First-principles data

* Si, As substitutional complexed with a Zn substitutional (As_Si–Zn_Si), charge 0, spin 1/2, about Cs symmetry, nucleus: Si with 4 Si at 2.35 to 2.36 Å, 3.81 Å from the atom with the most spin, mean of 2 alike, the lower in isotropic coupling's size of 2 such: PBEsol on HSE06 geometries net spin on the atom (in its Voronoi cell) 0.014 electrons
* InGaZnO₄ (P2/m), Mg on the Zn site complexed with a Zn-on-Ga antisite (Mg_Zn–Zn_Ga), Ga and Zn ordered in rows, charge -1, atom: Zn with 5 O at 1.98 to 2.34 Å, part of the defect: PBEsol ΔSCF on r²SCAN geometries (remark: such values missed their lab check, which had only other elements) core-level Zn 2p binding-energy shift (relative to the perfect crystal) -0.51 eV
* bare TiN(100) slab, reaction [C6H3N3]H* + RuO4 → [C6H3N3]ORuO2(OH)* at a full inhibitor layer of benzotriazole (bound by benzotriazole → C6H4N3* + ½ H2; 5.0 per nm²), at a gas pressure of 10 Pa, in a 1.78 nm² simulation cell: transition-state theory on optB88-vdW//r²SCAN+rVV10 (remark: not checked against measurements; from a constrained structure, not a true saddle; the adsorbed precursor is ionized, so this holds only at about one per cell; the true top may be higher; with estimated vibrations) log10 of the net rate per site in s⁻¹, ignoring competing reactions (150 °C) 0.3, log10 of the net rate per site in s⁻¹, ignoring competing reactions (250 °C) -0.2, log10 of the net rate per site in s⁻¹, ignoring competing reactions (350 °C) -2.0
* the aqueous cleavage of the Ge-O bond of Ge(OH)3-OGeH3 (a cluster model of GeO2) by HF, 3 further explicit waters, etchant at 1 mol/L, associative path: PBE0-D3(BJ)/SMD//B3LYP-D4 (remark: this method missed its lab check) Gibbs energy barrier at 25 °C (largest rise from the reactants or any minimum reached first) 44.9 kJ/mol, log10 of the Eyring rate per bond in s⁻¹ (25 °C, 1 mol/L of etchant) 4.9
* bare W(110), reaction [C5H7O2]* + HfCp2Me2 → Me* + [C5H7O2]Hf(C5H5)2Me* (HfCp2Me2 = bis(cyclopentadienyl)dimethylhafnium) at a full inhibitor layer of acetylacetone (enol) (bound by Hacac → C5H7O2* + ½ H2; 2.7 per nm²), 1.48 nm² cell: rev-vdW-DF2//r²SCAN+rVV10 (remark: not checked against measurements; an unconfirmed saddle) transition-state energy (relative to the separated reactants) 1.84 eV, activation barrier (from the adsorbed state) 2.40 eV
* adsorbed F₂ on amorphous SiO₂ at an OH coverage of 4.1 groups per nm², coverage 0.69 per nm², reacted: split into F (on Si) and OHF (with OH from the surface, unbound), 1 F-F bond opened: r²SCAN+rVV10 (remark: this method missed its lab check; one small patch, and a learned potential made the glass; the surface is metastable, as it has a lower form; other products may be lower) reactive adsorption energy from the gas (negative if exothermic) -2.08 eV
* amorphous Ta2O5 with 4.7 OH per nm², reaction C3H9OSi* + H2 → C3H10OSi + H* at a full inhibitor layer of (dimethylamino)trimethylsilane (bound by SiMe3(NMe2) + H* → SiC3H9* + C2H7N; 3.9 per nm²), 1.27 nm² cell, gas at 10 Pa: transition-state theory on HSE06-D3(BJ)//r²SCAN+rVV10 (remark: r2SCAN+rVV10 missed its lab check on layers' densities and losses; one patch of a glass that a learned potential made; the slab has a lower form) Arrhenius activation energy of the reaction from the adsorbed state (250 °C) 1.52 eV, log10 of the rate constant of the reaction from the adsorbed state in s⁻¹ (250 °C) -5.1, log10 of the reverse rate constant in s⁻¹ (250 °C) 12.9, log10 of the reaction probability per collision (250 °C) -17.5
* the gas-phase reaction SiF3(NMe2) → SiF3 + NMe2: ωB97M-V//PBE0-D3(BJ) (remark: not checked against measurements) bond dissociation enthalpy at 298 K 446.7 kJ/mol, Gibbs energy of reaction at 298 K and 1 bar 392 kJ/mol, Gibbs energy of reaction at 500 K and 1 bar 355 kJ/mol, Gibbs energy of reaction at 700 K and 1 bar 318 kJ/mol